Sr2IrAuIn4 (Amm2), (010) surface, 9.0 Å film by HSE06 -> electron work function 3.46 eV
rhombohedral Ge4SSeTe2 (R3m), P atom occupying a Te lattice site (site 1 of 2), 1 in every 8 substituted by PBEsol -> calculated largest energy gap near the Fermi level 0.261 eV, calculated E_LUMO − E_HOMO 0.000 eV
hexagonal Au3Pd(0001) surface (P6_3/mmc), slab thickness = 9.4 Å by AM05 (remark: doubtful) -> density of states N(E) averaged over approximately EF ± 0.2 eV 0.366 states/eV per atom
CsSnFBr2 (P21/m), (010) surface, 8.7 Å film by HISS+SOC (remark: doubtful: the cells may differ in a second way, such as a distortion that only some of them made, so their differences needn't come from the stated change) -> calculated min. direct gap 4.278 eV
rhombohedral WNb2TaC4 (R3m) by r²SCAN+SOC (remark: doubtful: it includes the strain energy of another functional's geometry) -> formation energy from the elements -0.47 eV per atom
cubic Co16Ir4AlTi3 (P-43m) by r2SCAN (remark: doubtful) -> density of states N(E) averaged over approximately EF ± 0.4 eV 0.955 states/eV per atom, spin polarization P close to the Fermi level -50.83 %, largest atomic spin magnetic moment 1.826 μB, mixing energy relative to TiIrCo4 and AlIrCo4 in the F-43m structure -0.499 meV per atom
hexagonal Au2InSb (P-6m2) by r2SCAN -> average volume per atom 22.9 A^3/atom
monoclinic AgTeO3 (C2/m) by HSE06+D3(BJ) -> calculated band gap 0.00 eV
tetragonal Pd2Ca2Sr (P4/mbm) by r2SCAN -> density of states N(E) averaged over approximately EF ± 0.4 eV 0.409 states/eV per atom
orthorhombic VMgO3 (Cmcm), W atom occupying a vanadium lattice site, 1 in every 8 substituted by PBEsol+DMFT -> largest long-lived d-shell local moment in the paramagnetic state 1.030 μB, maximum instantaneous local moment of a d shell 1.595 μB
orthorhombic Ru5Sc6Ge(001) surface (Immm), slab thickness = 13.5 Å by HSE06 (remark: doubtful) -> density of states N(E) averaged over approximately EF ± 0.2 eV 0.488 states/eV per atom
monoclinic InTi3N(100) surface (C2/m), slab thickness = 4.4 Å by r²SCAN+SOC -> density of states N(E) averaged over approximately EF ± 0.2 eV 0.975 states/eV per atom
RhCoZnSn (F-43m), (110) surface, 8.6 Å film by MS-B86bl (remark: doubtful: it includes the strain energy of another functional's geometry) -> γ_surf 1.24 J/m^2
monoclinic IrV9(010) surface (C2/m), slab thickness = 6.3 Å by HSE06 -> calculated band gap 0.00 eV
hexagonal Ga4MgSr(10-10) surface (P6/mmm), slab thickness = 11.8 Å by mBEEF (remark: doubtful: it includes the strain energy of another functional's geometry) -> γ_surf 0.86 J/m^2
monoclinic Cu5Pt (Cm), Li atom occupying a Cu lattice site (site 5 of 5), 1 in every 30 substituted by PET-OMat-S (machine-learned potential) -> substitution energy E_sub -0.59 eV